MACE-MPA-0+D3(BJ) (machine-learned potential) gives Va_Al^{0} (site 1 of 4) in ordered AlAs0.75Sb0.25 (P3m1, no. 156) (32-atom cell, from the pure elements) an E_form of 3.6 eV. PBE+D3(BJ) predicts that Pb_In in InBP2 (R3m, no. 160) (1 in 7) has a density of electronic states g(E) within roughly 0.4 eV on either side of the Fermi level of 0.168 states/eV per atom. LDA+U gives the (100) TiGeO4 surface (Pmn21, no. 31) (5.8 Å film) an ionisation energy of 8.0 eV. PBEsol gives a neutral N vacancy in Ti2CN (R-3m) (28-atom cell) a density of electronic states g(E) within roughly 0.4 eV on either side of the Fermi level of 0.291 states/eV per atom.